First-principles data

Q: What does BEEF-vdW on rescaled rev-vdW-DF2 geometries give for a layer of atomic F on the Ru(0001) surface (10.5 F atoms/nm²) (remark: the same calculation in rev-vdW-DF2 missed its lab check on pure metals)?
A: The mean adsorption energy per F atom (F taken from gaseous HF minus ½ H2, negative if exothermic) is -0.21 eV.

Task: estimate the rev-vdW-DF2 result for a layer of atomic F on the Al-terminated θ-CuAl2(001) surface (5.5 F atoms/nm²) (remark: this method missed its lab check on pure metals).
Answer: mean adsorption energy per F atom (F taken from gaseous HF minus ½ H2, negative if exothermic) -1.79 eV

Q: What does RPBE on rescaled rev-vdW-DF2 geometries give for a layer of atomic F on the Al/Ni-terminated NiAl(110) surface (10.0 F atoms/nm²) (remark: the same calculation in rev-vdW-DF2 missed its lab check on pure metals; metastable, as a structure with a displaced host atom lies lower)?
A: The mean adsorption energy per F atom (F taken from gaseous HF minus ½ H2, negative if exothermic) is -0.79 eV.

Q: What does RPBE on rescaled rev-vdW-DF2 geometries give for a layer of atomic F on the Ni/Si-terminated NiSi(111) surface (axes b < a < c, 5.2 F atoms/nm²) (remark: the same calculation in rev-vdW-DF2 missed its lab check on pure metals)?
A: The mean adsorption energy per F atom (F taken from gaseous HF minus ½ H2, negative if exothermic) is -1.38 eV.